clean W(110), reaction Mo(NtBu)2(NMe2)2 → Mo(NtBu)2(NMe2)* + NMe2* (Mo(NtBu)2(NMe2)2 = bis(tert-butylimido)bis(dimethylamido)molybdenum) at a full inhibitor layer of aniline (bound by aniline → C6H6N* + ½ H2; 2.7 per nm²), less one molecule per cell,, 1.48 nm² of surface per supercell / rev-vdW-DF2//r2SCAN+rVV10 (remark: not checked against measurements) / reaction energy (from the separated reactants to the adsorbed products): -1.09 eV